First-principles data

SiH3–H bond-breaking step SiH4* → SiH3* + H* on Si-terminated NbSi2(10-12) with 7.8 CH3 nm⁻² preadsorbed, slab area 1.53 × 10⁻¹⁴ cm² per cell
functional: harmonic transition-state theory on rev-vdW-DF2
remark: this method missed its lab check on clean surfaces' barriers; the surface itself rearranges; the layer rearranges into a higher form than its reference, and a lower one may exist; may include a further rebuilding of the surface; any barrier to entering the layer is left out
log10 of the reactive uptake coefficient at 300 °C, excluding site blocking by the layer: -1.3

the reaction Ir(EtCp)(cod)* → Ir(cyclo[C(CH2CH2)CHCHCHCH])(cod)* + H* on Ir(100), cod: 1,5-cyclooctadiene
functional: harmonic transition-state theory on RPBE//rev-vdW-DF2
log10 of the reactive sticking coefficient at 300 °C: -13.0

SiHCl2–H bond-breaking step SiH2Cl2* → SiHCl2* + H* on Si-terminated NiSi2(111) with 5.2 CH2CHCH2 nm⁻² preadsorbed, slab area 1.15 × 10⁻¹⁴ cm² per cell
functional: harmonic transition-state theory on rev-vdW-DF2
remark: this method missed its lab check on clean surfaces' barriers; the layer has a lower arrangement that the search missed; the barrier may be too high, as the path starts above the reactants' lowest state; the surface itself rearranges; the layer rearranges into a higher form than its reference, and a lower one may exist; the search may have missed a lower arrangement of the layer
log10 of the reactive uptake coefficient at 300 °C, excluding site blocking by the layer: -16.3

the reaction SiH3Cl* → SiH2Cl* + H* on Si-terminated CoSi2(111) precovered with 1.8 PF3 per nm², 1.12 nm² cell
functional: harmonic transition-state theory on rev-vdW-DF2
remark: this method missed its lab check on clean surfaces' barriers; any barrier to entering the layer is left out; the saddle is mainly another motion than the bond's breaking; DFT didn't follow the whole path
log10 of the reactive uptake coefficient at 300 °C, excluding site blocking by the layer: -4.1

reaction ScCp2Cl* → ScCpCl* + (Cp)* on Al/Sc-terminated Al3Sc(111) precovered with 10.3 H per nm², slab area 2.03 × 10⁻¹⁴ cm² per cell
functional: harmonic transition-state theory on RPBE//rev-vdW-DF2
remark: any barrier to entering the layer is left out; DFT didn't follow the whole path; may be too fast, as any rise to the separated fragments isn't counted
log10 of the reactive uptake coefficient at 300 °C, excluding site blocking by the layer: -19.3

reaction Mo(CH2CHCH2)Cp(CO)2* → Mo(cyclo[CCHCHCHCH])(CH2CHCH2)(CO)2* + H* on Mo(321) precovered with 10.8 H per nm², slab area 1.67 × 10⁻¹⁴ cm² per cell
functional: harmonic transition-state theory on r2SCAN+rVV10//rev-vdW-DF2
remark: the same calculation in rev-vdW-DF2 missed its lab check on clean surfaces' barriers; the barrier may be too high, as the path starts above the reactants' lowest state; the barrier may be too low, as DFT didn't follow the whole path; may be too fast, as any rise to the separated fragments isn't counted
log10 of the reactive uptake coefficient at 300 °C, excluding site blocking by the layer: 0.0

reaction Ru(C6H6)(chd)* → Ru(C6H6)* + chd* on Ru(10-15) precovered with 5.9 CO per nm², 1.69 nm² cell, chd: 1,3-cyclohexadiene
functional: harmonic transition-state theory on optB88-vdW//rev-vdW-DF2
remark: the same calculation in rev-vdW-DF2 missed its lab check on clean surfaces' barriers; the barrier may be too high, as the path starts above the reactants' lowest state; any barrier to entering the layer is left out; DFT didn't follow the whole path; may be too fast, as any rise to the separated fragments isn't counted
log10 of the reactive uptake coefficient at 300 °C, excluding site blocking by the layer: 0.0

surface reaction SiI3N(CH3)2* → N(CH3)2* + SiI3* on the Si termination of HfSi(210) indexed with b < c < a
functional: harmonic transition-state theory on r2SCAN+rVV10//rev-vdW-DF2
remark: the same calculation in rev-vdW-DF2 missed its lab check on barriers; it probably has a faster way to split; only an estimate, as no saddle converged
log10 of the reactive sticking coefficient at 300 °C: 0.0

the reaction Al(CH3)2Cl* → Al(CH3)Cl* + CH3* on Al-terminated γ-TiAl(110) precovered with 7.3 Br per nm², 1.37 nm² cell
functional: harmonic transition-state theory on rev-vdW-DF2
remark: this method missed its lab check on clean surfaces' barriers; the layer has a lower arrangement that the search missed; the barrier may be too high, as the path starts above the reactants' lowest state; the surface itself rearranges; may include a further rebuilding of the surface; any barrier to entering the layer is left out; may be too fast, as any rise to the separated fragments isn't counted
log10 of the reactive uptake coefficient at 300 °C, excluding site blocking by the layer: -3.8

reaction Ni(acac)2* → Ni(acac)* + acac* on Al/Ni-terminated NiAl(110) precovered with 1.8 CH3CH(CH2)CH3 per nm², 1.64 nm² cell, acac: acetylacetonate
functional: harmonic transition-state theory on RPBE//rev-vdW-DF2
remark: the barrier may be far too high, as the top wasn't joined to the reactant; no saddle, as the path falls straight to the products; may be too fast, as any rise to the separated fragments isn't counted
log10 of the reactive uptake coefficient at 300 °C, excluding site blocking by the layer: -16.2

splitting of surface-bound TaF5 into adsorbed TaF4 and one fluorine adatom on the aluminum-terminated (110) face of Al3Ta precovered with 17.9 tantalum atoms per square nanometer, slab area 1.4 × 10⁻¹⁴ cm² per cell
functional: harmonic transition-state theory on optB88-vdW//rev-vdW-DF2
remark: the same calculation in rev-vdW-DF2 missed its lab check on clean surfaces' barriers; may be too fast, as any rise to the separated fragments isn't counted
log10 of the reactive sticking coefficient at 300 °C: 0.0

the reaction Cu(hfac)(cod)* → Cu(cyclo[CH2CH2CHCHCH2CHCHCH])(hfac)* + H* on Al-terminated θ-CuAl2(001) precovered with 3.8 C2H5 per nm², 1.83 nm² cell, cod: 1,5-cyclooctadiene, hfac: hexafluoroacetylacetonate
functional: harmonic transition-state theory on optB88-vdW//rev-vdW-DF2
remark: the same calculation in rev-vdW-DF2 missed its lab check on clean surfaces' barriers; the surface itself rearranges; the layer rearranges into a higher form than its reference, and a lower one may exist; may be too fast, as any rise to the separated fragments isn't counted
log10 of the reactive uptake coefficient at 300 °C, excluding site blocking by the layer: 0.0

the reaction NiCp2* → Ni(Cp)* + (Cp)* on Ni/Si-terminated NiSi(111) precovered with 2.6 H per nm², 1.54 nm² cell
functional: harmonic transition-state theory on optB88-vdW//rev-vdW-DF2
remark: the same calculation in rev-vdW-DF2 missed its lab check on clean surfaces' barriers; any barrier to entering the layer is left out; DFT didn't follow the whole path; may be too fast, as any rise to the separated fragments isn't counted
log10 of the reactive uptake coefficient at 300 °C, excluding site blocking by the layer: -4.6

reaction Co(acac)2* → Co(acac)* + acac* on Al/Co-terminated CoAl(110), acac: acetylacetonate
functional: harmonic transition-state theory on r2SCAN+rVV10//rev-vdW-DF2
remark: the same calculation in rev-vdW-DF2 missed its lab check on barriers; the energy of spin polarization is rev-vdW-DF2's; may be bound too weakly, as this method favours another spin; the slab's lower magnetic state isn't used
log10 of the reactive sticking coefficient at 300 °C: 0.0

WO2Cl2* dissociation to WO2Cl* + Cl* over Si-precovered, Si-terminated tetragonal WSi2(112) (14.5 adatoms/nm²), slab area 1.24 × 10⁻¹⁴ cm² per cell
functional: harmonic transition-state theory on rev-vdW-DF2
remark: this method missed its lab check on clean surfaces' barriers; the search may have missed a lower arrangement of the layer; may be too fast, as any rise to the separated fragments isn't counted
log10 of the reactive sticking coefficient at 300 °C: 0.0

formation of 2 OH_ads from H2O2_ads on the Rh(111) surface initially covered with 1.9 × 10¹⁴ Cp per cm², slab area 1.57 × 10⁻¹⁴ cm² per cell
functional: harmonic transition-state theory on RPBE//rev-vdW-DF2
remark: any barrier to entering the layer is left out
log10 of the reactive uptake coefficient at 300 °C, excluding site blocking by the layer: -2.9

splitting of surface-bound MoO2Br2 into adsorbed MoOBr2 and one oxygen adatom on the silicon-terminated (110) face of Mo3Si precovered with 7.4 bromine atoms per square nanometer, slab area 1.35 × 10⁻¹⁴ cm² per cell
functional: harmonic transition-state theory on r2SCAN+rVV10//rev-vdW-DF2
remark: the same calculation in rev-vdW-DF2 missed its lab check on clean surfaces' barriers; the layer rearranges into a higher form than its reference, and a lower one may exist; any barrier to entering the layer is left out; no saddle, and the path may rise further; may be too fast, as any rise to the separated fragments isn't counted
log10 of the reactive uptake coefficient at 300 °C, excluding site blocking by the layer: -7.1

I elimination from adsorbed SiH2I2 to adsorbed SiH2I on Si-terminated PtSi(011) (lattice axes b < a < c) carrying 17.7 Pt/nm², slab area 1.58 × 10⁻¹⁴ cm² per cell
functional: harmonic transition-state theory on optB88-vdW//rev-vdW-DF2
remark: the same calculation in rev-vdW-DF2 missed its lab check on clean surfaces' barriers; the saddle is mainly another motion than the bond's breaking; further bonds break past the saddle
log10 of the reactive sticking coefficient at 300 °C: 0.0

reaction Ru(EtCp)2* → Ru(cyclo[C(CH2CH2)CHCHCHCH])(EtCp)* + H* on Al/Ru-terminated RuAl(110)
functional: harmonic transition-state theory on RPBE//rev-vdW-DF2
log10 of the reactive sticking coefficient at 300 °C: -17.6

reaction SiH3CH3* → CH3* + SiH3* on Si-terminated MnP-type RhSi(011) (axes b < a < c) precovered with 10.1 F per nm², slab area 1.58 × 10⁻¹⁴ cm² per cell
functional: harmonic transition-state theory on rev-vdW-DF2
remark: this method missed its lab check on clean surfaces' barriers; the layer has a lower arrangement that the search missed; the saddle has no imaginary mode on a rigid slab; the surface itself rearranges; counts from the reactant's rearranged layer; the top may be too high, as its layer is in a higher form than the reactant's; may include a further rebuilding of the surface
log10 of the reactive uptake coefficient at 300 °C, excluding site blocking by the layer: -13.4

reaction Ti(CH3)2Cp2* → Ti(CH3)2(Cp)* + (Cp)* on Si-terminated C54-TiSi2(111) precovered with 8.8 Si per nm², slab area 1.82 × 10⁻¹⁴ cm² per cell
functional: harmonic transition-state theory on rev-vdW-DF2
remark: this method missed its lab check on clean surfaces' barriers; the search may have missed a lower arrangement of the layer; may be too fast, as any rise to the separated fragments isn't counted
log10 of the reactive sticking coefficient at 300 °C: -9.8

Al(CH3)2Cl* → Al(CH3)Cl* + CH3* on the (110) face of RhAl, Al/Rh-terminated, with 11.9 F nm⁻² preadsorbed, slab area 1.01 × 10⁻¹⁴ cm² per cell
functional: harmonic transition-state theory on optB88-vdW//rev-vdW-DF2
remark: the same calculation in rev-vdW-DF2 missed its lab check on clean surfaces' barriers; the layer has a lower arrangement that the search missed; the saddle has no imaginary mode on a rigid slab; the surface itself rearranges; the layer rearranges into a higher form than its reference, and a lower one may exist; may include a further rebuilding of the surface; any barrier to entering the layer is left out; may be too fast, as any rise to the separated fragments isn't counted
log10 of the reactive uptake coefficient at 300 °C, excluding site blocking by the layer: 0.0

reaction HCl* → Cl* + H* on Si-terminated IrSi(011) (axes b < a < c) precovered with 8.9 Cl per nm², slab area 1.57 × 10⁻¹⁴ cm² per cell
functional: harmonic transition-state theory on optB88-vdW//rev-vdW-DF2
remark: the same calculation in rev-vdW-DF2 missed its lab check on clean surfaces' barriers; any barrier to entering the layer is left out
log10 of the reactive uptake coefficient at 300 °C, excluding site blocking by the layer: -3.2

surface reaction SiH3Cl_ad → SiH3_ad + Cl_ad on Si-terminated MoSi2(112) (tetragonal phase) in the presence of 6.5 coadsorbed Br per nm², slab area 1.24 × 10⁻¹⁴ cm² per cell
functional: harmonic transition-state theory on optB88-vdW//rev-vdW-DF2
remark: the same calculation in rev-vdW-DF2 missed its lab check on clean surfaces' barriers; the layer has a lower arrangement that the search missed; the barrier may be too high, as the path starts above the reactants' lowest state; the surface itself rearranges; the layer rearranges into a higher form than its reference, and a lower one may exist
log10 of the reactive uptake coefficient at 300 °C, excluding site blocking by the layer: -18.6